Simulation summary

Q: What does DFT-r2SCAN give for La1 O2 Te1 Y1 (space group #107) (temperature: 300)?
A: The lattice contribution to the thermal conductivity at room temperature, maximized over direction (Boltzmann equation, r2SCAN functional) is 6.70 W m⁻¹ K⁻¹, the directionally averaged lattice thermal conductivity κl at room temperature for a monoisotopic composition (Peierls–Boltzmann equation, r2SCAN) is 5.28 W m⁻¹ K⁻¹, the 4ph scattering rate Γ_4ph normalised by the total rate for heat-carrying modes at room temperature (BTE with r2SCAN force constants) is 10.6 %, the phonon mean free path at which the normalized cumulative κL reaches 0.5 (BTE with r2SCAN, T = 300 K) is 9.9 nm, the r2SCAN-BTE κl ∥ a at room temperature is 6.70 W m⁻¹ K⁻¹ and the component of the lattice thermal conductivity tensor along b at room temperature (DFT-r2SCAN, BTE) is 6.70 W m⁻¹ K⁻¹.

Q: What does DFT-r2SCAN give for Li2CuNi7TiO11 (space group P1)?
A: The maximum local magnetic moment is 1.58 μ_B and the volume magnetization μ0M is 0.00 T.

Task: estimate the DFT (LDA) result for Ag1 Au3 Ti1 (space group #8).
Answer: mass density 15.49 g/cm^3, ΔE vs. competing phases 33 meV/atom and total DOS at the Fermi energy 0.46 per eV per atom

Q: What does DFT-HSE06 give for Cs2 Hf2 K1 Mo2 N8 Rb1 (space group #29)?
A: The theoretical band gap is 3.0 eV.

Task: estimate the G0W0 with spin-orbit coupling result for B2 O4 Sr1 (space group #56).
Answer: theoretical band gap 8.7 eV

Task: estimate the Boltzmann equation in r2SCAN+rVV10 result for Be4 Cd1 Te5 (space group #115) (temperature: 300).
Answer: isotropic average of the lattice thermal conductivity tensor at room temperature (Boltzmann transport, r2SCAN meta-GGA) 11.83 W m⁻¹ K⁻¹, mean relative phonon linewidth at room temperature (dispersion-corrected r2SCAN) 0.6 % and ratio of coherence conductivity κc to total lattice thermal conductivity κL at room temperature (BTE with the r2SCAN functional) 2.13 %

Q: What does DFT-r2SCAN give for Ba3AlN3 (space group P-1)?
A: The heat of formation is -0.9 eV atom⁻¹.

Q: What does DFT-r2SCAN give for Ba1 Li2 S4 Si1 (110) (space group #121)?
A: The surface formation energy is 0.5 J/m^2.

Q: What does DFT-r2SCAN give for C1 Cr2 (space group #58)?
A: The visible light transmittance of a film 10 nm thick is 22 %, the localised surface plasmon Q factor (−ε1/ε2) for 633 nm light is 0.11, the reflectivity R(λ = 633 nm) is 61 %, the polarization contrast in reflectance at 633 nm is 13 points, the imaginary part of the interband dielectric function averaged over 800–2500 nm is 37.4 and the average C_abs/V of a small sphere in water (λ = 700–1350 nm) is 3.3 μm² per μm³.

Q: What does DFT-r2SCAN give for Al3 C7 Hf4 Ti1 (space group #156)?
A: The net magnetization is 0.0 μB per atom.

Task: estimate the DFT-r2SCAN result for Mg4B6O13 (space group I-43m).
Answer: mass density 2.94 g/cm^3, ΔE vs. competing phases 27 meV/atom and atomization energy per atom 6.26 eV atom⁻¹

Q: What does DFT-r2SCAN give for N4 Ta1 Ti3 (space group #166)?
A: The average volume per atom is 10 A^3/atom.

Task: estimate the DFT-r2SCAN result for Hf6 N8 Nb1 (space group #225).
Answer: net magnetization 0.0 μB per atom

Task: estimate the r2SCAN+rVV10 result for Hg6 Rb2 S7 (space group #102).
Answer: shear modulus G 13 GPa and Young modulus 34 GPa

Task: estimate the TASK result for CdSn2TeO8 (space group C2/c).
Answer: theoretical energy difference ΔEg between the smallest direct and fundamental band gaps in TASK 0.00 eV

Task: estimate the r2SCAN+D4 result for S6 Se4 W5 (space group #160).
Answer: net magnetization 0.0 μB per atom